DFT results

Calculations on a normal Al-O bond in the near-interface region of Al2O3 on In-terminated InAs(001) (2.4 Å into the amorphous Al2O3 from interface 1, the upper cation-terminated (001) face of InAs against Al2O3, total charge 0, reaction: among the atoms of Al-O + H2, a step that breaks O-Al, O-Al, Al-O, Al-O, Al-O, Al-O and H-H and forms In-H, Al-O, Al-O, O-Al and O-H) with hybrid DFT (HSE06) (remark: one path at one site in one model; an end point may not be fully relaxed; not checked against measurements) yield an initial-state energy, EIS, with the lone neutral site and H2 in the gas phase as the energy zero of 0.52 eV and an EFS − E(site⁰) − E(H2, gas) of 0.59 eV.

With RPBE, we obtain for V_O defect in the interface region of a-La2O3 on a-SiO2 (5.9 Å into the amorphous SiO2 from interface 1, total charge 0, reaction: Si-Si + H2 → Si-H + H-Si) (remark: one path at one site in one model; not checked against measurements) an initial-state energy, EIS, with the lone neutral site and H2 in the gas phase as the energy zero of 0.09 eV, a transition-state energy, ETS, with the bare neutral site and H2 in the gas phase as the energy zero of 2.14 eV and an EFS − E(site⁰) − E(H2, gas) of -0.36 eV.

Calculations on an O vacancy near the interface of amorphous Al2O3 on ZnO(11-20) (2.3 Å into the ZnO from interface 1, total charge 0, reaction: the O vacancy + H2 → 2 H on its cations) with hybrid DFT (HSE06) (remark: one path at one site in one model; not checked against measurements) yield an initial-state energy, EIS, with the lone neutral site and H2 in the gas phase as the energy zero of 1.84 eV and an EFS − E(site⁰) − E(H2, gas) of 0.65 eV.

Calculations on a V_O centre in the near-interface region of Al2O3 on cation-terminated In0.5Ga0.5As(001) (1.0 Å into the amorphous Al2O3 from interface 1, the upper cation-terminated (001) face of In0.5Ga0.5As against Al2O3, total charge 0, reaction: the O vacancy + H2 → 2 H on its cations) with RPBE (remark: one path at one site in one model; not checked against measurements) yield an initial-state energy, EIS, with the lone neutral site and H2 in the gas phase as the energy zero of 0.90 eV, a transition-state energy, ETS, with the bare neutral site and H2 in the gas phase as the energy zero of 1.24 eV and an EFS − E(site⁰) − E(H2, gas) of -0.20 eV.

Calculations on an O vacancy near the interface of orthorhombic HfO2(100) on amorphous SiO2 (5.0 Å into the amorphous SiO2 from interface 1, total charge 0, reaction: Si-Si + H2 → Si-H + H-Si) with hybrid DFT (HSE06) (remark: one path at one site in one model; may include a change elsewhere in the stack; not checked against measurements) yield an initial-state energy, EIS, with the lone neutral site and H2 in the gas phase as the energy zero of 0.04 eV, a transition-state energy, ETS, with the bare neutral site and H2 in the gas phase as the energy zero of 2.15 eV and an EFS − E(site⁰) − E(H2, gas) of -0.66 eV.